Simulation summary

DFT (r2SCAN) run on AgCdCuGeSe₄ (001) surface (space group No. 82) finished: surface energy = 0.42 J/m²
DFT (r2SCAN) run on Li₃MgZn (101̄4) surface (space group No. 160) finished: surface energy = 0.68 J/m²
DFT (r2SCAN) run on CoFe₄Th (112̄0) surface (space group No. 187) finished: surface energy = 1.95 J/m²
DFT (r2SCAN) run on ZrMn6Sn6 (space group P6/mmm), (0001) surface finished: surface energy = 0.82 J/m²
DFT (r2SCAN) run on γ-In₂Se₃ (112̄0) surface finished: surface energy = 0.37 J/m²
DFT (r2SCAN) run on O₁₃Ti₈ (112̄3) surface (space group No. 148) finished: surface energy = 0.80 J/m²
DFT (r2SCAN) run on P₄Ru₆Sc (101̄1) surface (space group No. 187) finished: surface energy = 2.09 J/m²
DFT (r2SCAN) run on Ga₈Tb₃ (112̄) surface (space group No. 12) finished: surface energy = 0.97 J/m²
DFT (r2SCAN) run on AlMn₂Pd₄Sn (0001) surface (space group No. 166) finished: surface energy = 1.34 J/m²
r²SCAN+rVV10 run on AgGaSeS (space group Cc), (20-1) surface finished: surface energy = 0.53 J/m²
r²SCAN+rVV10 run on Mg2Cd3TeS4 (space group I-4m2), (101) surface (remark: may be polar) finished: surface energy = 0.64 J/m²
DFT (r2SCAN) run on GaNdO₄Sr (101) surface (space group No. 107) (remark: may be polar) finished: surface energy = 1.31 J/m²
r²SCAN+rVV10 run on Bi₂CsPt₂ (103) surface (space group No. 139) (remark: perhaps lowered by a distortion) finished: surface energy = 0.34 J/m²
DFT (r2SCAN) run on Fe3Zn5 (space group P4/mmm), (001) surface finished: surface energy = 1.04 J/m²
DFT-PBEsol run on Co₃InSn₂ (303̄1) surface (space group No. 191) finished: surface energy = 1.54 J/m²
DFT (r2SCAN) run on ZrNb3 (space group Immm), (112) surface finished: surface energy = 1.93 J/m²
DFT (r2SCAN) run on OsSi (211) surface (space group No. 221) finished: surface energy = 2.20 J/m²
DFT (r2SCAN) run on Cu₂Ge₂La (102) surface (space group No. 139) finished: surface energy = 1.18 J/m²
DFT (r2SCAN) run on Cu₃O₆Ru (213̄1) surface (space group No. 148) finished: surface energy = 0.87 J/m²
DFT (r2SCAN) run on NiPtSi₂ (011) surface (space group No. 11), no spin finished: surface energy = 1.46 J/m²
DFT (r2SCAN) run on Ba₂H₂O (010) surface (space group No. 72) finished: surface energy = 0.51 J/m²
r²SCAN+rVV10 run on AgPd₃S₄ (121) surface (space group No. 84) finished: surface energy = 0.93 J/m²
r²SCAN+rVV10 run on BaCaO₆SrW (111̄) surface (space group No. 8) finished: surface energy = 1.22 J/m²
r²SCAN+rVV10 run on BiPd₂Sn (001) surface (space group No. 59) finished: surface energy = 0.91 J/m²
DFT-PBEsol run on Li₂O₆WZr (101̄4) surface (space group No. 146) finished: surface energy = 1.26 J/m²
r²SCAN+rVV10 run on ClHOZn (101̄1) surface (space group No. 186) finished: surface energy = 0.41 J/m²
r²SCAN+rVV10 run on SrSc2O2 (space group I4/mmm), (103) surface finished: surface energy = 0.80 J/m²
DFT (r2SCAN) run on AlGa₂P₃ (101) surface (space group No. 119) (remark: may be polar) finished: surface energy = 1.28 J/m²
DFT (r2SCAN) run on CdP₄ (100) surface (space group No. 14) finished: surface energy = 0.46 J/m²
r²SCAN+rVV10 run on Nd2O3 (space group P-3m1), (01-11) surface finished: surface energy = 1.10 J/m²
DFT (r2SCAN) run on Ag2HgGeS4 (space group I-42m), (103) surface finished: surface energy = 0.37 J/m²
DFT (r2SCAN) run on FLaTe (213̄0) surface (space group No. 194) finished: surface energy = 0.59 J/m²